Calculated properties

| compound | case | functional | remark | result |
|---|---|---|---|---|
| defect complex V_O + 2 H near the heterointerface of an amorphous Al$_{2}$O$_{3}$ film on amorphous InGaZn$_{4}$O$_{7}$ | 1.0 Å from interface 1 on the amorphous InGaZn$_{4}$O$_{7}$ side | DFT-HSE06 | one site in one model; the glass itself may hold the carrier; the passivant doesn't stay bonded at the defect; this method missed its lab check | defect level (+4/+2) above E$_{V}$ of a-InGaZn$_{4}$O$_{7}$ 2.32 eV |
| glassy Ta$_{2}$O$_{5}$ | one He atom, at the transition state in the bottleneck of one simulation cell, within a ring of 5 Ta and 5 O, centered 1.84 Å from the nearest atom of the unperturbed glass, shortest contact He···O 2.37 Å | r2SCAN+rVV10 | a learned potential made the glass | Bader charge on He -0.03 e; largest shift in position of a host atom 0.53 angstrom; glass strain energy 0.11 eV |